Computed values

Within PET-OMat-S (machine-learned potential), Ta7NbN8 (space group P-6m2) is found to have a mean atomic volume of 10.8 Å³/atom. Within HSE12s, BaSrNCl(11-20) surface (space group R3m) (7.9 Å thick film) is found to have a calculated minimum direct band gap of 1.547 eV. Sc2Hf3N4 (space group P-3m1) was studied in r2SCAN+SOC, where its calculated E_g equals 0.00 eV. Ni6GaAl5(010) surface (space group Cmmm) (18.3 Å thick film) was studied in DFT (PBEsol), where its surface energy γ equals 1.79 J/m^2. Within HSE06 hybrid DFT, In_Ta in B-tantalum(V) oxide (substitution level 1/8) is found to have a cell parameter a of 12.85 Å, a cell length b of 4.937 Å, a unit-cell parameter c of 5.603 Å, a mean dopant–neighbour distance over the 6 closest atoms of 2.123 Å and a relative change in volume per atom of 2.930 %. The (100) surface of BaAl2Sn2 (space group I4/mmm) (9.3 Å film) was studied in DFT (PBEsol), where its mean nearest-neighbour distance equals 2.923 Å, its slab thickness between the outermost nuclei equals 7.581 Å and its closest atom–atom distance equals 2.726 Å. Neutral Vac_Rb (17-fold site) in Rb5Hg19 (space group I4/m) (Rb-rich limit, 24-atom supercell) was studied in vdW-DF-C09 (remark: doubtful: it includes the strain energy of another functional's geometry), where its formation energy equals 3.12 eV. The (11-20) surface of Ta2MoN3 (space group P-6m2) (4.4 Å film) was studied in HSE06 hybrid DFT, where its work function Φ equals 4.03 eV.